First-principles data

Within PBE+D3(BJ), Mo<sub>2</sub>WTaSe<sub>8</sub> (space group Cm) (under uniaxial strain of +0.75% in the [001] direction) is found to have a distance from molybdenum to the furthest atom in its first coordination sphere of 2.551 Å and an average transverse strain of -0.134 %. Within GGA-PBE, Mo<sub>2</sub>NbTaP<sub>4</sub> (space group Imm2) ((100) in-plane biaxial strain of +0.8%) is found to have a distance from molybdenum to the furthest atom in its first coordination sphere of 2.485 Å and a strain along the (100) plane normal of -0.690 %. TaNbMo2Al12 (space group Pmmm) (+1.5% biaxial strain in the (001) plane) was studied in r²SCAN, where its distance from molybdenum to the furthest atom in its first coordination sphere equals 2.882 Å and its strain along the (001) plane normal equals -0.748 %. GaMo<sub>4</sub>Se<sub>4</sub>S<sub>4</sub> (space group Cm) (under uniaxial strain of -0.75% in the [001] direction) was studied in GGA-PBEsol, where its distance from molybdenum to the furthest atom in its first coordination sphere equals 2.915 Å and its average transverse strain equals 0.220 %. Within LDA, PtIrMn<sub>3</sub>Mo<sub>3</sub> (space group Pm) ((001) in-plane biaxial strain of +3%) is found to have a distance from molybdenum to the furthest atom in its first coordination sphere of 3.005 Å and a strain along the (001) plane normal of -2.470 %. Within GGA-PBE, MoWCSi (space group Pmm2) ((100) in-plane biaxial strain of +1%) is found to have a distance from molybdenum to the furthest atom in its first coordination sphere of 2.511 Å and a strain along the (100) plane normal of -0.907 %. Within rev-vdW-DF2, MoWSe<sub>2</sub>Te<sub>2</sub> (space group Cm) (under uniaxial strain of +2.4% in the [010] direction) is found to have a distance from molybdenum to the furthest atom in its first coordination sphere of 2.740 Å and an average transverse strain of -0.520 %. MoWO<sub>6</sub> (space group P2<sub>1</sub>/m) (under uniaxial strain of -3% in the [001] direction) was studied in rev-vdW-DF2, where its distance from molybdenum to the furthest atom in its first coordination sphere equals 2.109 Å and its average transverse strain equals 0.233 %.